Simulation summary

PET-OMat-S+D3(BJ) (machine-learned potential) predicts that In2Ga2Se3Te (P3m1) (sheared by +1.12% between the [11-20] and [1-100] axes) has a strain energy Es of 0.202 meV atom⁻¹ and a σ_shear of 0.234 GPa. PET-OMat-S (machine-learned potential) predicts that ordered Cd0.25Hg0.75Te (P-4m2) (sheared by +1.5% between the [100] and [001] axes) has a strain energy Es of 0.530 meV atom⁻¹ and a σ_shear of 0.312 GPa.